Within PBEsol+DMFT, MnBaAs2O8 (space group C2/m) (remark: not the ground state) is found to have a largest local d moment surviving at long times in the paramagnet of 2.942 μB and a maximum short-time (τ = 0) d-shell moment of 3.137 μB.
Within r2SCAN+D3(BJ), a sheet of 1T-NbTe2 (space group P-3m1) (1 layer) is found to have an E_vac − E_F of 4.72 eV.
Cu2ZnSiS3Se (space group Ama2) was studied in vdW-DF (remark: doubtful: it includes the strain energy of another functional's geometry), where its ΔE_f equals -0.52 eV per atom.
Pt6WV (space group P-6m2) was studied in HSE06, where its density of electronic states g(E) within roughly 0.4 eV on either side of the Fermi level equals 0.442 states/eV per atom.
Within r²SCAN, SnSrCs2GeSe4 (space group Cm) is found to have a ΔE_f of -1.21 eV per atom.
γ-PbCsI3 was studied in revTPSS, where its calculated VBM–CBM gap equals 2.68 eV.
The neutral point defect O(i) in ordered Cd0.5Zn0.5Se0.25Te0.75 (space group Pm) (32 atoms per supercell, pure elements as reference) was studied in GGA-PBEsol, where its E_form equals -0.37 eV.
Within HSE03, TaRuPd2 (space group P4/mmm) is found to have a density of electronic states g(E) within roughly 0.4 eV on either side of the Fermi level of 0.511 states/eV per atom.
Within MACE-MPA-0 (machine-learned potential), the neutral point defect V(Ni) in Al4CuNi3 (space group Im-3m) (32 atoms per supercell, pure elements as reference) is found to have an E_form of 1.22 eV.
The neutral point defect V(Pd) in SnPdBa (space group P2_13) (24 atoms/cell) was studied in r²SCAN, where its density of electronic states g(E) within roughly 0.4 eV on either side of the Fermi level equals 0.402 states/eV per atom.
Within HSE06, ordered Cs0.5Na2Li0.5Bi (space group P3m1) is found to have a volume of 35.7 A^3/atom.
Within GGA-PBEsol, GeSi3C3Sn (space group P1) is found to have a density of electronic states g(E) within roughly 0.4 eV on either side of the Fermi level of 0.176 states/eV per atom.
A (110) film of MoIr (about 10 Å thick ({100} on the underlying cubic axes)) was studied in GGA-PBEsol, where its density of electronic states g(E) within roughly 0.2 eV on either side of the Fermi level equals 0.976 states/eV per atom.
AlZnNO (space group Pca2_1) was studied in GGA-PBEsol, where its bulk modulus B_0 equals 170 GPa.
Within r²SCAN, the (001) surface of RhAsTe (space group P2_13) (film thickness 15.4 Å) is found to have an electron affinity (EA) of 4.77 eV.
Within r²SCAN, the (11-20) surface of GaIrSrBa (space group R3m) (film thickness 6.5 Å) is found to have an E_vac − E_F of 2.61 eV.
Within GGA-PBEsol, Pd2NiGe4 (space group R-3m) is found to have a volume of 16.2 A^3/atom.
Within MACE-MPA-0 (machine-learned potential), the point defect Ti(Y) in HfSc4Y (space group Amm2) (substituted fraction x = 1/6) is found to have a substitutional energy of 0.30 eV.
Within r²SCAN, C substituting for N (site 2 of 8) in InAl3N4 (space group Pm) (1 in 16) is found to have a length of lattice vector a of 7.564 Å, a lattice constant b of 3.220 Å, a lattice parameter c of 7.679 Å, an average distance from the impurity site to the 4 nearest atoms of 2.046 Å and a volume change per atom of 1.028 %.
Within LDA, the neutral point defect O(i) in RuY6I10 (space group P-1) (34 atoms/cell) is found to have a calculated largest energy gap near the Fermi level of 0.700 eV and a calculated energy of the lowest unoccupied state relative to the highest occupied state of 0.055 eV.
RuKO3 (space group R-3m) was studied in SevenNet-l3i5 (machine-learned potential), where its bulk modulus B_0 equals 65 GPa.
The point defect Ba(K) (next to 3 Bi and 6 K) in BiK2Rb (space group P-6m2) (substituted fraction x = 1/12) was studied in SevenNet-l3i5 (machine-learned potential), where its substitutional energy equals -0.61 eV.
Within GGA-PBEsol, the (010) surface of Mo4W3Ta (space group Immm) (film thickness 6.7 Å) is found to have a density of electronic states g(E) within roughly 0.2 eV on either side of the Fermi level of 0.950 states/eV per atom.
The (10-11) surface of Zn6Cu6Mg (space group P6/mmm) (film thickness 11.4 Å) was studied in HSE06 (remark: doubtful), where its density of electronic states g(E) within roughly 0.2 eV on either side of the Fermi level equals 0.269 states/eV per atom.